Formula; System; Method; Remark; Standard reduction potential vs SHE [V]
aqueous half-reaction [Ge(OH)3(H2O)2]⁺ + 2 H⁺ + 2 e⁻ ⇌ [Ge(OH)(H2O)2]⁺ + 2 H2O; -; r2SCAN-D4/SMD//B3LYP-D4 with 12 explicit outer waters; the method's mean absolute error on like measurements is 0.30 V; -0.34
aqueous half-reaction [WO(OH)(H2O)4]²⁺ + e⁻ ⇌ [W(OH)3(H2O)3]⁺; -; ωB97M-V/SMD//B3LYP-D4 with 12 explicit outer waters; the method's mean absolute error on like measurements is 0.19 V; -0.72
aqueous half-reaction [Ir(NH3)2(H2O)4]⁴⁺ + e⁻ ⇌ [Ir(NH3)2(H2O)4]³⁺; -; ωB97M-V/C-PCM//B3LYP-D4 with no outer waters and a literature proton hydration energy; the same calculation in ωB97M-V/SMD missed its lab check; 4.02
aqueous half-reaction [Fe(C2H9N2)(OH)(H2O)4]³⁺ + e⁻ ⇌ [Fe(C2H8N2)(H2O)4]²⁺ + H2O; ligand, in any protonation state: ethylenediamine; PBE0-D3(BJ)/SMD//B3LYP-D4 with 12 explicit outer waters; the method's mean absolute error on like measurements is 0.19 V; 0.85
aqueous half-reaction [CuF(H2O)5]⁺ + e⁻ ⇌ [CuF(H2O)2] + 3 H2O; -; PBE0-D3(BJ)/SMD//B3LYP-D4 with no outer waters and a literature proton hydration energy; "the same calculation in ωB97M-V/SMD missed its lab check; the method's mean absolute error on like measurements is 0.38 V"; 0.33
aqueous half-reaction [VO2Cl(H2O)3] + H⁺ + e⁻ ⇌ [VOCl(OH)(H2O)2] + H2O; -; r2SCAN-D4/SMD//B3LYP-D4 with 12 explicit outer waters; the method's mean absolute error on like measurements is 0.30 V; 0.68
aqueous half-reaction [Ru(NH2OH)(H2O)5]³⁺ + e⁻ ⇌ [Ru(NH2OH)(H2O)5]²⁺; ligand, in any protonation state: hydroxylamine; r2SCAN-D4/SMD//B3LYP-D4 with no outer waters and a literature proton hydration energy; "the same calculation in ωB97M-V/SMD missed its lab check; the method's mean absolute error on like measurements is 0.26 V"; 0.50
aqueous half-reaction [AsO2(OH)2]⁻ + 2 H⁺ + 2 e⁻ ⇌ [AsO(OH)2]⁻ + H2O; -; PBE0-D3(BJ)/SMD//B3LYP-D4 with no outer waters; "the same calculation in ωB97M-V/SMD missed its lab check; the method's mean absolute error on like measurements is 0.38 V"; 0.33
aqueous half-reaction [Cu(C3H2O4)2(H2O)]²⁻ + e⁻ ⇌ [Cu(C3H2O4)2(H2O)]³⁻; ligand, in any protonation state: malonate; ωB97M-V/C-PCM//B3LYP-D4 with no outer waters and a literature proton hydration energy; the same calculation in ωB97M-V/SMD missed its lab check; -0.62
aqueous half-reaction [RuO2F(OH)(H2O)] + H2O + 2 e⁻ ⇌ [RuF(OH)5]²⁻; -; r2SCAN-D4/SMD//B3LYP-D4 with 12 explicit outer waters; "the method's mean absolute error on like measurements is 0.30 V; a species may have a lower form"; 0.58
the aqueous half-reaction [MoO3F(OH)(H2O)]²⁻ + H⁺ + e⁻ ⇌ [MoOF(OH)4]²⁻; -; ωB97M-V/SMD//B3LYP-D4 with 12 explicit outer waters; the method's mean absolute error on like measurements is 0.19 V; 0.20
aqueous half-reaction [SnF3(OH)(H2O)2] + 2 e⁻ ⇌ [SnF3(OH)]²⁻ + 2 H2O; -; r2SCAN-D4/SMD//B3LYP-D4 with no outer waters and a literature proton hydration energy; "the same calculation in ωB97M-V/SMD missed its lab check; the method's mean absolute error on like measurements is 0.26 V"; -0.40
aqueous half-reaction [IrCl4(H2O)2] + e⁻ ⇌ [IrCl4(H2O)2]⁻; -; r2SCAN-D4/SMD//B3LYP-D4 with 12 explicit outer waters; the method's mean absolute error on like measurements is 0.30 V; 0.89
the aqueous half-reaction [Ir(NH3)4(H2O)2]⁴⁺ + e⁻ ⇌ [Ir(NH3)4(H2O)2]³⁺; -; PBE0-D3(BJ)/SMD//B3LYP-D4 with no outer waters and a literature proton hydration energy; "the same calculation in ωB97M-V/SMD missed its lab check; the method's mean absolute error on like measurements is 0.38 V"; 2.79
aqueous half-reaction [MoOCl2(OH)(H2O)2] + e⁻ ⇌ [MoCl2(OH)3(H2O)]⁻; -; LC-ωPBE-D3(BJ)/SMD//B3LYP-D4 with no outer waters and a literature proton hydration energy; "the same calculation in ωB97M-V/SMD missed its lab check; the method's mean absolute error on like measurements is 0.44 V"; -0.09
aqueous half-reaction [Mn(NH3)3(H2O)3]³⁺ + e⁻ ⇌ [Mn(NH3)3(H2O)3]²⁺; -; r2SCAN-D4/SMD//B3LYP-D4 with 12 explicit outer waters; the method's mean absolute error on like measurements is 0.30 V; 0.69
aqueous half-reaction [Mn(OH)3(H2O)3] + e⁻ ⇌ [Mn(OH)3(H2O)]⁻ + 2 H2O; -; PBE0-D3(BJ)/SMD//B3LYP-D4 with no outer waters and a literature proton hydration energy; "the same calculation in ωB97M-V/SMD missed its lab check; the method's mean absolute error on like measurements is 0.38 V"; -0.18
the aqueous half-reaction [Cu(NO3)2(H2O)4] + e⁻ ⇌ [Cu(NO3)2(H2O)2]⁻ + 2 H2O; ligand, in any protonation state: nitrate; ωB97M-V/SMD//B3LYP-D4 with 12 explicit outer waters; the method's mean absolute error on like measurements is 0.19 V; 0.19
aqueous half-reaction [SnCl2(H2O)4]²⁺ + 2 e⁻ ⇌ [SnCl2(H2O)2] + 2 H2O; -; r2SCAN-D4/SMD//B3LYP-D4 with 12 explicit outer waters; the method's mean absolute error on like measurements is 0.30 V; 0.08
the aqueous half-reaction [WO(OH)2(H2O)3]⁺ + H⁺ + e⁻ ⇌ [W(OH)3(H2O)3]⁺; -; PBE0-D3(BJ)/SMD//B3LYP-D4 with no outer waters; "the same calculation in ωB97M-V/SMD missed its lab check; the method's mean absolute error on like measurements is 0.38 V"; -0.67
aqueous half-reaction [RuF(OH)3(H2O)2] + e⁻ ⇌ [RuF(OH)3(H2O)2]⁻; -; r2SCAN-D4/SMD//B3LYP-D4 with 12 explicit outer waters; the method's mean absolute error on like measurements is 0.30 V; -0.10
the aqueous half-reaction [VOCl2(H2O)3]⁺ + H⁺ + e⁻ ⇌ [VCl2(OH)(H2O)3]⁺; -; LC-ωPBE-D3(BJ)/SMD//B3LYP-D4 with no outer waters; "the same calculation in ωB97M-V/SMD missed its lab check; the method's mean absolute error on like measurements is 0.44 V"; 1.19
aqueous half-reaction [Ru(C3H4N2)(H2O)5]³⁺ + e⁻ ⇌ [Ru(C3H4N2)(H2O)5]²⁺; ligand, in any protonation state: imidazole; PBE0-D3(BJ)/SMD//B3LYP-D4 with no outer waters and a literature proton hydration energy; "the same calculation in ωB97M-V/SMD missed its lab check; the method's mean absolute error on like measurements is 0.38 V"; 0.67
aqueous half-reaction [RuO(OH)4] + H2O + 2 H⁺ + 2 e⁻ ⇌ [Ru(OH)4(H2O)2]; -; PBE0-D3(BJ)/SMD//B3LYP-D4 with no outer waters; "the same calculation in ωB97M-V/SMD missed its lab check; the method's mean absolute error on like measurements is 0.38 V"; 0.88